DFT results

At the r2SCAN level, ScPd5Al (P4/mmm, No. 123) shows an E_form of -0.8 eV/atom.

At the r²SCAN+rVV10 level, C10H10N6O (C2/c, No. 15) shows an E_form of 0.0 eV/atom.

At the r2SCAN level, Sc4GaC2Bi (P-6m2) shows an E_form of -0.7 eV/atom.

At the r²SCAN+rVV10 level, C3S8 (P-1, No. 2) shows an E_form of 0.2 eV/atom.

At the r²SCAN+rVV10 level, CsPbBr2Cl (Cmcm, No. 63) shows an E_form of -1.6 eV/atom.

According to r2SCAN, CsHf2(PO4)3 (R-3c, No. 167) has an E_form of -3.0 eV/atom.

According to r²SCAN+U, Sr2InNpO6 (P21/c, No. 14) has an E_form of -3.0 eV/atom.

According to r²SCAN+U, Li2VCl4 (Cmmm, No. 65) has an E_form of -1.9 eV/atom.

According to r2SCAN, RbLiMgS2 (I-4m2, No. 119) has an E_form of -1.6 eV/atom.

According to r²SCAN+rVV10, PuSbOSe2 (P4/nmm) has an E_form of -1.7 eV/atom.

At the r²SCAN+rVV10 level, ThPuCl6 (R-3, No. 148) shows an E_form of -2.4 eV/atom.

At the r2SCAN level, Ba2NiIrGa6 (R-3m) shows an E_form of -0.5 eV/atom.

According to r2SCAN, TbIrSi3 (I4mm) has an E_form of -0.8 eV/atom.

According to r2SCAN, Ca3ZnGe5O14 (P321, No. 150) has an E_form of -2.3 eV/atom.

At the r2SCAN level, Ba2IrPtZn6 (Fm-3m, No. 225) shows an E_form of -0.5 eV/atom.

According to r2SCAN, Ba2NiGe3 (Fmmm, No. 69) has an E_form of -0.6 eV/atom.